Simulation summary

LC-ωPBE gives an As–As bonded As dangling bond with two further Ga back-bonds, close to the Al2O3-on-As-terminated GaAs(001) interface (1.2 Å into the GaAs from interface 1, the upper As-terminated (001) face of GaAs against Al2O3, total charge 0, reaction: As• + H2 → As-H + H) (remark: one path at one site in one model; the dangling bond's spin starts on another atom; not checked against measurements) an energy of the separated products relative to the separated reactants of 1.45 eV.

r2SCAN+rVV10 gives a loss peak (mostly the O-H stretch of OH bonded to Hf; the higher in wavenumber of 2 such) in the infrared difference spectrum (after less before, reacting groups only, field normal to the surface, 20 cm-1 line width) of the step O-HfCl(OH)2* + H2O → O-Hf(OH)3* + HCl (earlier: HfCl4 binds at O-H and loses Cl as HCl, then H2O replaces the grafted group's Cl with OH, releasing HCl (twice)) on α-cristobalite SiO2(101) with 4.9 single silanols per nm² (1.6 nm² cell) (remark: such values missed their lab check in r2SCAN+rVV10; the product may have lower forms) a harmonic wavenumber of 3856 cm-1.

DFT-r2SCAN predicts that a Ga atom (bonded to 4 O; 2.87 Å from the defect) at an O vacancy (charge +2; the missing O was bonded to 3 Ga; nearest metals Ga at 1.9 Å, Ga at 2.8 Å, Ga at 2.9 Å, Ga at 3.1 Å and Ga at 3.6 Å) in amorphous gallium-zinc oxide (5:1 Ga:Zn) (remark: not checked against measurements; a learned potential made the glass; includes a lasting rearrangement of the glass; without the cell's charged background, about 0.2 eV higher per unit of positive charge; with the core hole its sign may differ) has a ΔE_B(Ga 1s, initial state) with respect to the pristine-film Ga average of 0.11 eV and an initial-state Ga 1s core-level binding energy shift relative to the same atom in the defect-free structure of 0.42 eV.

PW6B95-D3(BJ)//ωB97X-D3(BJ) gives the gas-phase protolysis Nb(N(CH3)2)5 + H2O2 → Nb(N(CH3)2)4(OOH) + HN(CH3)2 (remark: the same calculation in ωB97M-V missed its lab check on transition metals' reaction enthalpies) a Δ_rH(298 K) of -68.6 kJ mol⁻¹.

DFT-r2SCAN gives a Ga atom (bonded to 5 O; 2.54 Å from the defect) at interstitial H (charge -1; as a hydroxyl; nearest metals Zn at 2.2 Å, Zn at 2.5 Å, Ga at 2.5 Å, Ga at 2.7 Å and Ga at 2.7 Å) in amorphous gallium-zinc oxide (2:1 Ga:Zn) (remark: not checked against measurements; a learned potential made the glass; the structure isn't a minimum in HSE06; metals trap two of the electrons; includes a lasting rearrangement of the glass; without the cell's charged background, about 0.2 eV higher per unit of positive charge; with the core hole its sign may differ) a ΔE_B(Ga 1s, initial state) with respect to the pristine-film Ga average of -0.05 eV and an initial-state Ga 1s core-level binding energy shift relative to the same atom in the defect-free structure of -0.22 eV.

rev-vdW-DF2 predicts that *HCOOH → *HCOO + *H on CO*-precovered Mo(110), 10.7 CO* nm⁻² (slab cell with a surface area of 1.12 nm²) has a stretched O-H bond length in the TS geometry (bond breaking) of 1.30 Å, a transition-state imaginary-mode wavenumber with immobile slab atoms, sign dropped of 1188 cm-1, a net QTAIM charge on the adsorbate in the transition state of -0.37 e and a ΔE_ZPE‡ for the forward reaction of -0.21 eV.

r2SCAN+rVV10 gives the etch step (*Ge)2(*GeH)Ge(OH) + HF(g) → (*Ge)(*GeH)GeF(OH) + *GeH (HF breaking the Ge-Ge back bond) on Ge(100)-2×1 with each dimer capped by one OH and one H and all OH aligned along one side of the row (reacting Ge with initial Ge–O 1.80 Å and Ge–Ge 2.44, 2.45, 2.52 Å, 2.44 Å bond cleaved, 1.28 nm² supercell) (remark: this method missed its lab check on barriers) an E_a (from the adsorbed state) of 1.84 eV, a TS energy relative to isolated reactants of 1.01 eV and an activation energy of the reverse reaction of 1.14 eV.

HSE06 on r2SCAN+rVV10 geometries gives an R-type MoSi2N4 bilayer with AbBcBbA BcCaCcB stacking (P = 1 GPa along the layer normal, ABC notation starting at the bottom, uppercase for anion sites) (remark: not checked against measurements) a site-averaged interlayer electrostatic potential difference φ_upper − φ_lower of 151.0 mV.

LAK with a full core hole on r2SCAN geometries predicts that an O atom (neighbours In at 2.10 Å (which has 5 O), In at 2.14 Å (5 O), In at 2.19 Å (5 O); 3.18 Å from the defect) at an O vacancy (charge +2; the missing O was bonded to 3 In; nearest metals In at 2.3 Å, In at 2.5 Å, In at 3.2 Å, In at 3.6 Å and In at 3.7 Å) in amorphous indium-zinc oxide (5:1 In:Zn) (remark: such values missed their lab check; a learned potential made the glass; includes a lasting rearrangement of the glass) has an O K-edge absorption onset shift relative to the same atom without the defect of -0.78 eV and an O K-edge XANES centroid shift (same atom, with defect minus without) of 0.33 eV.

DFT-r2SCAN predicts that an In atom (bonded to 6 O; 3.22 Å from the defect) at an O vacancy (charge 0; the missing O was bonded to 2 In and 1 Ga; nearest metals Ga at 1.7 Å, In at 1.9 Å, In at 2.4 Å, In at 3.0 Å and Ga at 3.1 Å) in amorphous indium-gallium oxide (2:1 In:Ga) (remark: such values missed their lab check, which had only other elements; a learned potential made the glass; the sign means little, as η is near 1) has a ¹¹⁵In NQCC (C_Q) of -231 MHz and an asymmetry parameter η of the electric field gradient tensor of 0.98.

rev-vdW-DF2 gives the dissociation of adsorbed CH3C(CH3)OH into adsorbed CH3C(CH2)OH and H on W(110) a stretched C-H bond length in the TS geometry (bond breaking) of 1.50 Å, a transition-state imaginary-mode wavenumber with immobile slab atoms, sign dropped of 909 cm-1, a net QTAIM charge on the adsorbate in the transition state of -0.56 e and a ΔE_ZPE‡ for the forward reaction of -0.15 eV.

DFT-HSE06 predicts that a nearest-neighbor Mn_Ga–F_i pair in hexagonal gallium nitride (charge-state-specific ground-state geometry) (remark: not checked against measurements) has an E_f(strained) − E_f(unstrained) for q = -1 at E_F = E_VBM, hydrostatic ΔV/V_0 = -1.5% of 172 meV, an E_f(strained) − E_f(unstrained) for q = -1 at E_F = E_VBM, hydrostatic ΔV/V_0 = +1.5% of -167 meV, a formation enthalpy change of the defect in charge state -1 with -2% equibiaxial strain in the (001) plane, Fermi energy at the valence-band edge of 249 meV, a formation enthalpy change of the defect in charge state -1 with +2% equibiaxial strain in the (001) plane, Fermi energy at the valence-band edge of -398 meV, a formation enthalpy change of the defect in charge state -1 with uniaxial loading along [100] to -1% strain, preferred orientation, Fermi energy at the valence-band edge of -3 meV and a formation enthalpy change of the defect in charge state -1 with uniaxial loading along [100] to +1% strain, preferred orientation, Fermi energy at the valence-band edge of -97 meV.

r2SCAN+rVV10 gives one Se atom on free-standing pristine monolayer 1H-MoS2 (where it lands) (remark: within the noise) a 2nd highest harmonic wavenumber of the guest with the sheet frozen of 64 cm-1 and a harmonic frequency of the adsorbate's 3rd highest mode (substrate held fixed) of 61 cm-1.

DFT-PBEsol predicts that the band of the C-C stretch of CH bonded to two C (mixed with the bend of CH bonded to two C; the highest in wavenumber of 4 such; one mode per cell) at the reacting site after the step RuCp2 → Ru(C5H5)* + C5H5* on Al(111) (clean) (1.1 nm² per periodic cell) (remark: not checked against measurements; the product may have lower forms) has an integrated IR absorption intensity per cell, polarised along the surface normal of 0.0 km/mol.

r2SCAN+rVV10 predicts that the band of the wag of SiH2 bonded to two O (mixed with the antisymmetric Si-O stretch of O bonded to Ga and Si; one mode per cell) at the reacting site after the step O-H* + O-SiH2(NEt2)* → (O)2SiH2* + HNEt2 (earlier: SiH2(NEt2)2 binds at O-H and loses NEt2 as HNEt2) on amorphous InGaZnO4 with 6.9 OH/nm² (1.2 nm² per periodic cell) (remark: such values missed their lab check in r2SCAN+rVV10; one small patch, and a learned potential made the glass; the product may have lower forms) has a harmonic wavenumber of 937 cm-1.

RPBE//rev-vdW-DF2 gives H2* → 2 H* on CH2CHCH2-precovered Ir(211) (1.8 CH2CHCH2/nm²) (slab cell with a surface area of 1.09 nm²) (remark: the saddle is mainly another motion than the bond's breaking; the clean surface's value is doubtful) a TS energy shift, covered minus clean surface, gas-referenced of 0.12 eV.

DFT-PBEsol predicts that B3-type GaN with cation-site occupancies of 12.5% Ca and 12.5% Sn (fully relaxed Ga36Ca6Sn6N48 supercell, one special quasi-random structure) (remark: not checked against measurements) has an energy relative to the wurtzite-type (B4) structure of 13.7 meV per formula unit.

collision-limit rate theory on r2SCAN-D4//ωB97X-D3(BJ) predicts that the homogeneous gas reaction in which YCl3 and Zn(C2H5)2 swap ligands to yield Y(C2H5)Cl2 and Zn(C2H5)Cl (remark: not checked against measurements; no saddle was found, and the real rate may be far lower) has a log10 of an upper bound on the high-pressure-limit rate coefficient in cm³ molecule⁻¹ s⁻¹ at 100 °C of -17.6, a log10 of an upper bound on the high-pressure-limit rate coefficient in cm³ molecule⁻¹ s⁻¹ at 200 °C of -15.7, a log10 of an upper bound on the high-pressure-limit rate coefficient in cm³ molecule⁻¹ s⁻¹ at 300 °C of -14.5 and a log10 of an upper bound on the high-pressure-limit rate coefficient in cm³ molecule⁻¹ s⁻¹ at 400 °C of -13.7.

DD-r2SCAN predicts that a nearest-neighbor Hf_Si–O_i pair in β-silicon nitride (overall spin moment 0 μB when the defect charge is 0, 1 μB when it is -1) (remark: one charge is never the lowest (negative U)) has a configuration-coordinate difference ΔQ between the q = 0 and q = -1 equilibrium geometries of 4.63 amu^½ Å and a maximum atomic displacement between charge states 0 and -1 of 0.73 Å.

PBEsol on r2SCAN geometries gives Rh migration by the vacancy mechanism in TiSi2 (space group Cmcm) (on Ti's site, paired with a vacancy of Ti, axes a < c < b) (remark: not checked against measurements) a binding energy of the solute–vacancy pair (positive values mean binding) of 0.16 eV.

DFT-r2SCAN predicts that H interstitial at the Al-core 30° Shockley partial dislocation in aluminum antimonide (space group F-43m) (Burgers vector 1/6⟨112⟩, line along ⟨110⟩, glide plane (111), core structure: glide set, with its core atoms paired along the line, one defect per 17.5 Å of line) (remark: this method missed its lab check in Si; includes the potential of a charged line, which depends on the cell) has a binding energy to the dislocation (positive = attractive) at a Fermi level 0.14 eV above the VBM of 1.81 eV and a binding energy to the dislocation (positive = attractive) at a Fermi level 1 eV above the VBM of 0.77 eV.

LAK on r2SCAN geometries predicts that ZnTe (space group F-43m) doped with Al to 1.1×10²¹ cm⁻³ (6.25% substitution of Zn) (ordered neutral dopants, r2SCAN+rVV10 lattice parameters of the pristine host, spin-orbit coupling neglected) (remark: not checked against measurements) has a Fermi energy referenced to the CBM (RBA, dopant-free host, same electron density) of 0.572 eV and a DOS(E_F) of the pristine host under equivalent rigid-band electron doping of 8.3e+21 per eV per cm³.

DFT-HSE06 predicts that interstitial H in ZnTe (space group F-43m) (net spin 0 μB at charge +1 and 1 μB at charge 0) (remark: one charge is never the lowest (negative U)) has a transition level ε(1+/0) measured from the VBM of 1.60 eV and a transition level ε(1+/0) measured down from the CBM of 0.64 eV.

PBEsol on r2SCAN geometries gives an extra Sb atom in amorphous Ru46W28N26 (relaxed from the largest voids, mean over sites) (remark: the same calculation in r2SCAN missed its lab check; a learned potential made the glass; single hops understate the barrier to diffusion) a lowest single-hop migration barrier of 1.72 eV.

TASK gives V_O + F near the interface of o-Hf0.5Zr0.5O2(100) on amorphous SiO2 (orthorhombic Hf0.5Zr0.5O2 side, distance to interface 1 = 1.8 Å) (remark: one site in one model; one charge is only metastable; the same calculation in HSE06 missed its lab check) an ε(0/-1) − E_VBM (orthorhombic Hf0.5Zr0.5O2) of 5.28 eV.

DFT-r2SCAN predicts that Cl_P in zinc-blende gallium phosphide (neutral charge state, relaxed off-site Cl configuration) has an interatomic distance from Cl to each of its 2 nearest Ga among the neighbours of Cl and of its original site of 2.38 Å and a Cl–Ga distance (3rd to 4th nearest Ga among the neighbors of Cl and of its initial site) of 2.90 Å.

r2SCAN+rVV10 gives one Kr atom in amorphous LaAlO3 (at one cell's bottleneck, centred 1.93 Å from the nearest atom of the undisturbed glass, closest contact Kr to O 2.66 Å) (remark: not checked against measurements; a learned potential made the glass; bonds of the glass change) an activation energy for permeation, from the gas phase to the top of the easiest path through the glass of 3.17 eV, a diffusion barrier (highest point on the lowest-barrier path through the glass, relative to the lowest-energy site) of 1.92 eV and a ZPE-corrected minus uncorrected permeation barrier of 0.02 eV.

r2SCAN+rVV10 predicts that the silicon dangling-bond defect with one germanium, one oxygen and one silicon neighbor close to the interface of SiO2 on Si0.5Ge0.5(001) strained to the silicon lattice constant (0.7 Å into the Si0.5Ge0.5 from interface 2, total charge 0, reaction: Si-H + H′2 → Si-H′ + HH′) (remark: one path at one site in one model; the reactants have a lower arrangement; the same calculation in HSE06 missed its lab check) has an E_a,fwd of 1.58 eV.

r2SCAN+rVV10//rev-vdW-DF2 gives the reaction SiH4* → SiH3* + H* on Si-terminated MnP-type RhSi(011) (axes b < a < c) precovered with 8.8 Cl per nm² (1.58 nm² cell) (remark: the same calculation in rev-vdW-DF2 missed its lab check on clean surfaces' barriers; the saddle is mainly another motion than the bond's breaking) an activation barrier relative to the adsorbed reactant of 0.27 eV and a reverse activation energy relative to the separately adsorbed products of 1.53 eV.

r2SCAN-D4/SMD//B3LYP-D4 predicts that the aqueous cleavage of the Si-Si bond of SiH(OH)-SiH2 in the ring SiH(OH)(SiH2)5 (a cluster model of amorphous silicon) by water (pure water, 3 explicit water molecules added, direct reaction, no adduct formed) (remark: this method missed its lab check) has an effective activation Gibbs energy at 25 °C (maximum rise above the lowest preceding minimum, reactants included) of 87.7 kJ mol⁻¹ and a log10 k (Eyring, per bond, k in s⁻¹, 25 °C, pure water) of -2.6.

DD-PBE0 on HSE06 geometries gives a nearest-neighbor Li_Al–Zn_Al pair in wurtzite aluminum nitride (charge 0, spin 3/2, about Cs symmetry, nucleus: Li with 4 N at 1.96 to 2.13 Å, part of the defect, 2.13 Å from the atom with the most spin) a ⁷Li Fermi contact coupling A_iso of 0.99 MHz, a ⁷Li dipolar hyperfine coupling T (A∥ = a_iso + 2T) of -1.42 MHz, a ⁷Li quadrupole coupling constant (QCC) of 0.18 MHz and a site spin magnetisation (Voronoi-cell integration) of 0.109 electrons.

LAK with a full core hole on r2SCAN geometries gives an O atom (neighbours Zn at 1.95 Å (which has 4 O), Zn at 1.96 Å (4 O), In at 2.10 Å (5 O), Zn at 2.14 Å (4 O)) in amorphous indium-zinc oxide (1:3 In:Zn) (quenched structure 6, no defects, broadening of 1 eV, energy axis shifted so the ZnO peak matches experiment) (remark: not checked against measurements; a learned potential made the glass) an O K-edge σ_abs at peak 1 of 3 of 0.85 Mb, a X-ray absorption cross-section σ at the 2nd of 3 O K-edge peaks of 0.87 Mb and an oxygen K-edge X-ray absorption cross section at peak 3 of 3 of 0.62 Mb.